* Y6PdCu5 [Cmmm]: PBEsol theoretical band gap 0.00 eV
* Na3NbSe4 [I-43m]: PBEsol theoretical band gap 1.20 eV
* Cs3La3Te5S [Cm]: N12-SX theoretical band gap 2.37 eV
* AuNi3Sn3 [Cm], (010) face, 8.0 Å film: r²SCAN theoretical band gap 0.00 eV
* FeCoNi3 [Cmcm], (001) face, 5.2 Å film: PBEsol theoretical band gap 0.00 eV
* ScGeTaO6 [P42nm], (100) face, 4.6 Å film: HSE06 theoretical band gap 5.40 eV
* InP (indium monophosphide) [P42/mnm], (001) face, 18.7 Å film: HISS theoretical band gap 1.80 eV; vs expt.: bulk InP (sphalerite, F-43m): band gap = 1.35 eV (at Γ)
* SrTiO3 (strontium titanium oxide) [R3m]: HSE06 theoretical band gap 3.56 eV; vs expt.: SrTiO3 (cubic perovskite, Pm-3m): band gap = 3.3 eV (indirect, approximate)
* Sc4BiTe3 [I4/mmm]: r²SCAN theoretical band gap 0.00 eV
* V4W5 [C2/m], (010) face, 8.6 Å film: HSE03 theoretical band gap 0.00 eV
* Sc2GeTe4 [P-1]: HSE03+SOC theoretical band gap 0.57 eV
* Fe9Al7In5 [P1]: HSE03 theoretical band gap 0.00 eV
* Ti2Ru5Al3 [P2/m]: HSE06 theoretical band gap 0.00 eV
* Zn4STeSe2 [Pm]: HSE06 theoretical band gap 1.89 eV
* Mg3Zn2In [P4/mmm], (110) face, 6.9 Å film: HISS theoretical band gap 0.00 eV
* NaLiTe [Pnma], (100) face, 11.4 Å film: LDA theoretical band gap 1.57 eV
* Hf6FeSn2 [P-62m]: HSE06 theoretical band gap 0.00 eV
* PdAu6In2 [C2/m], (010) face, 4.1 Å film: HSEsol theoretical band gap 0.00 eV
* ZrTa2 [P63/mmc], (10-10) face, 4.8 Å film: PBEsol theoretical band gap 0.00 eV
* CaIrP, slab cut parallel to the (100) plane, about 8 Å thick (on the ordered crystal's own axes): vdW-DF-C09 theoretical band gap 0.00 eV
* BaTiO3 [P21/m], (001) surface, 12.6 Å film: r2SCAN+rVV10+SOC theoretical band gap 4.20 eV; vs expt.: bulk BaTiO3 (tetragonal, P4mm): band gap = 3.3 eV
* Ti2TaZn [P4/mmm], (110) face, 4.5 Å film: r²SCAN theoretical band gap 0.00 eV
* ScTa4Fe5 [P4/mmm], (110) face, 4.3 Å film: HISS theoretical band gap 0.00 eV
* BaSrPbS4 [P21/m]: HSE06 theoretical band gap 2.19 eV